DFT results

Task: estimate the HISS result for a neutral missing iridium atom (VIr) in Ti2Ir6B (#225) (supercell of 36 atoms).
Answer: density of states within about 0.4 eV of the Fermi level 0.234 states/eV per atom

Task: estimate the OFR2 result for a neutral missing tin atom (VSn) (4-fold site) in Pd2Sn4Sb (#166) (supercell of 28 atoms).
Answer: density of states within about 0.4 eV of the Fermi level 0.457 states/eV per atom

Task: estimate the r2SCAN+SOC result for arsenic replacing phosphorus (AsP) in Y2PTe (#166) (25% As substitution).
Answer: density of states within about 0.4 eV of the Fermi level 0.348 states/eV per atom

Q: What does r²SCAN give for YAgCu (#107)?
A: The density of states within about 0.4 eV of the Fermi level is 0.385 states/eV per atom.

Q: What does optPBE-vdW give for Pd7CuAu (#8)?
A: The density of states within about 0.4 eV of the Fermi level is 1.454 states/eV per atom and the energy of mixing from Pd7Cu2 and Pd7Au2 in the C2/m structure is -1.189 meV/atom.

Q: What does GGA-PBEsol give for neutral antisite nickel on the manganese sublattice (NiMn) (14-fold site) in Mn4Co5Ni (#123) (supercell of 40 atoms)?
A: The density of states within about 0.4 eV of the Fermi level is 1.211 states/eV per atom, the spin polarisation near the Fermi level is 15.57 %, the net spin moment of the cell is 67.17 μB and the largest spin moment on one atom is 2.759 μB.

Task: estimate the OFR2 result for a neutral missing nickel atom (VNi) in MgScPdNi (#216) (supercell of 32 atoms).
Answer: density of states within about 0.4 eV of the Fermi level 0.620 states/eV per atom

Task: estimate the HSEsol result for platinum replacing iridium (PtIr) in Ir2Rh7 (#162) (1 out of 6).
Answer: density of states within about 0.4 eV of the Fermi level 0.916 states/eV per atom

Q: What does LAK give for Zr3C2 (R-3m)?
A: The density of states within about 0.4 eV of the Fermi level is 0.477 states/eV per atom.

Task: estimate the GFN1-xTB (tight binding) result for germanium replacing selenium (GeSe) (site 4 of 4) in niobium diselenide (#187) (1 out of 24).
Answer: density of states within about 0.4 eV of the Fermi level 1.194 states/eV per atom

Task: estimate the HSEsol result for Cr3Si-type V3Pt.
Answer: density of states within about 0.4 eV of the Fermi level 0.803 states/eV per atom

Q: What does OFR2 give for a neutral missing palladium atom (VPd) (9-fold site) in SrPd3Si (#129) (supercell of 40 atoms)?
A: The density of states within about 0.4 eV of the Fermi level is 0.421 states/eV per atom.